| crystal | symmetry | method | result | experimental value |
|---|---|---|---|---|
| PdPS | C2/c | DFT-r2SCAN | crystal density 5.00 g/cm³; energy above the lowest-energy combination of other phases -57 meV/atom; cohesive energy 3.99 eV atom⁻¹ | PdPS (PdPS type, Pbcn): density 5.23 g/cm³ (298 K, X-ray density) |
| Ba2TaMoO6 | R-3m | DFT-r2SCAN | crystal density 7.79 g/cm³; energy above the lowest-energy combination of other phases 8 meV/atom; cohesive energy 6.44 eV atom⁻¹ | - |
| orthorhombic MoPO₄ | Cmcm | r2SCAN+U | crystal density 4.46 g/cm³; energy above the lowest-energy combination of other phases -93 meV/atom | - |
| GdRh2Si | R-3m | DFT-r2SCAN | crystal density 9.74 g/cm³; energy above the lowest-energy combination of other phases 29 meV/atom; cohesive energy 5.93 eV atom⁻¹; density of states at the Fermi energy 0.44 per eV per atom | - |
| hexagonal Pt₂Al₃ | P6₃/mmc | DFT-r2SCAN | crystal density 9.18 g/cm³; energy above the lowest-energy combination of other phases 178 meV/atom; cohesive energy 5.33 eV atom⁻¹; density of states at the Fermi energy 0.44 per eV per atom | Pt2Al3 (phase not stated): density 9.862 g/cm³ (phase stable below 1794 K, X-ray) |
| NaSiO2(OH) | P1 | r2SCAN+rVV10 | crystal density 2.43 g/cm³; cohesive energy 5.13 eV atom⁻¹ | - |
| NaCoSi2O6 | Pbca | DFT-r2SCAN | crystal density 3.91 g/cm³; energy above the lowest-energy combination of other phases 48 meV/atom; cohesive energy 5.64 eV atom⁻¹ | - |
| cubic K₄CdBr₆ | Im-3m | r2SCAN+rVV10 | crystal density 3.14 g/cm³; energy above the lowest-energy combination of other phases 56 meV/atom; cohesive energy 2.95 eV atom⁻¹ | - |
| cubic CrFeBe₄ | F-43m | DFT-r2SCAN | crystal density 4.43 g/cm³; energy above the lowest-energy combination of other phases 117 meV/atom; cohesive energy 4.02 eV atom⁻¹; density of states at the Fermi energy 0.38 per eV per atom | - |
| hexagonal TlSr₂O₃Cl | P-6m2 | DFT-r2SCAN | crystal density 5.54 g/cm³ | - |
| tetragonal Rb₃Ni₂MnCl₉ | P4/mmm | r2SCAN+U+rVV10 | crystal density 3.52 g/cm³; energy above the lowest-energy combination of other phases 30 meV/atom | - |
| CsLi3Cl4 | I-4m2 | DFT-r2SCAN | crystal density 2.55 g/cm³; energy above the lowest-energy combination of other phases 29 meV/atom; cohesive energy 3.42 eV atom⁻¹ | - |